Computed values

At the DFT-HSE06 level, KAs (space group P212121) shows a calculated minimum direct band gap of 1.33 eV and a calculated SOC-corrected band gap of 1.32 eV.
According to DFT-HSE06, NaCaBe2(BO3)2F (space group Cc) has a calculated minimum direct band gap of 7.31 eV.
At the DFT-HSE06 level, Fe9O10 (space group P-1) shows a calculated minimum direct band gap of 1.82 eV, a D_calc of 5.62 g/cm³ and an energy above the convex hull of competing phases of 37 meV atom⁻¹.
According to DFT-HSE06, CS2O3F2 (space group P3121) has a calculated minimum direct band gap of 4.15 eV.
According to DFT-HSE06, Ag2ZrTeO6 (space group C2/m) has a calculated minimum direct band gap of 3.48 eV.
At the DFT-HSE06 level, SrCaTi2O6 (space group Cmcm) shows a calculated minimum direct band gap of 3.60 eV.
At the DFT-HSE06 level, SbO(PO4) (space group C2/c) shows a calculated minimum direct band gap of 4.84 eV.
According to DFT-HSE06, Ni4TiGeO8 (space group R3m) has a calculated minimum direct band gap of 2.98 eV, a D_calc of 5.56 g/cm³ and an energy above the convex hull of competing phases of 79 meV atom⁻¹.
At the DFT-HSE06 level, Na2Ca3Al2F14 (space group I213) shows a calculated minimum direct band gap of 9.65 eV.
At the DFT-HSE06 level, Sr3AlAs3 (space group Cmce) shows a calculated minimum direct band gap of 1.59 eV and a calculated SOC-corrected band gap of 1.52 eV.
At the DFT-HSE06 level, BaBe2N2 (space group I4/mcm) shows a calculated minimum direct band gap of 2.40 eV.
According to DFT-HSE06, BaTe2O6 (space group Cmcm) has a calculated minimum direct band gap of 3.97 eV.
At the DFT-HSE06 level, Al2CS (space group I-42d) shows a calculated minimum direct band gap of 2.51 eV.
According to DFT-HSE06, ZrGeO4 (space group I41/a) has a calculated minimum direct band gap of 5.98 eV, a D_calc of 6.07 g/cm³ and an energy above the convex hull of competing phases of -15 meV atom⁻¹.
At the r²SCAN+U level, Gd3CuO6 (space group R-3) shows a calculated minimum direct band gap of 1.11 eV.
According to DFT-HSE06, CaLu2O4 (space group Pnma) has a calculated minimum direct band gap of 5.35 eV.
At the DFT-HSE06 level, brannerite-type MgV2O6 (space group C2/m) shows a calculated minimum direct band gap of 4.17 eV.
At the DFT-HSE06 level, Sc4In2O9 (space group P-3) shows a calculated minimum direct band gap of 4.62 eV.
At the DFT-HSE06 level, CaAl2As2O7 (space group R32) shows a calculated minimum direct band gap of 5.66 eV and a calculated SOC-corrected band gap of 5.53 eV.
According to DFT-HSE06, Hf3GeO8 (space group I-42m) has a calculated minimum direct band gap of 6.59 eV.
At the DFT-HSE06 level, Sr2Cu(OH)6 (space group P21/c) shows a calculated minimum direct band gap of 4.42 eV and a calculated SOC-corrected band gap of 4.39 eV.
At the DFT-HSE06 level, wurtzite-derived Mg2SbN3 (space group Cmc21) shows a calculated minimum direct band gap of 2.70 eV.
According to DFT-HSE06, half-Heusler ZrPdSn has a calculated minimum direct band gap of 1.46 eV, a D_calc of 8.25 g/cm³ and an energy above the convex hull of competing phases of -136 meV atom⁻¹. Experiment gives it a density of 8.32 g/cm³ (AgAsMg type, powder, X-ray density).
According to DFT-HSE06, K2SrTa2O7 (space group I4/mmm) has a calculated minimum direct band gap of 4.10 eV.